Within r2SCAN+rVV10//rev-vdW-DF2, SiClN(CH₃)₂* on Si-terminated NiSi₂(111) (remark: the same calculation in rev-vdW-DF2 missed its lab check) is found to have a formation energy w.r.t. CH₄(g), NH₃(g), SiH₄(g), HCl(g) and H₂(g) of -0.16 eV.

the gas-phase reaction Ni(acac)2 + AlH₃ → NiH(acac) + AlH₂(acac) (acac: acetylacetonate) was studied in ωB97X-D3(BJ) (remark: a ground state's spin is unsure), where its 298 K reaction entropy at 1 bar equals 22.4 J/(mol K) and its zero-point energy correction to the reaction enthalpy equals 6.1 kJ/mol.